- Co–Cl bond scission of CoCl* to Co* + Cl* over Co(0001): rev-vdW-DF2 (remark: the saddle has no imaginary mode on a rigid slab) cobalt-chlorine distance in the activated complex (bond being broken) 3.10 angstrom, net atomic Bader charges summed over the adsorbate in the transition state -0.41 e, ZPE correction to the forward barrier -0.01 eV
- the reaction Co(tmeda)Cl2* + Si* → Co(tmeda)Cl* + SiCl* on Co/Si-terminated CoSi(100), tmeda: tetramethylethylenediamine: rev-vdW-DF2 cobalt-chlorine distance in the activated complex (bond being broken) 3.67 angstrom, transition-state Cl–Si distance for the bond being formed 2.16 angstrom, magnitude of the imaginary vibrational wavenumber at the saddle point, slab kept rigid 20 cm^-1, net atomic Bader charges summed over the adsorbate in the transition state -0.31 e, ZPE correction to the forward barrier 0.00 eV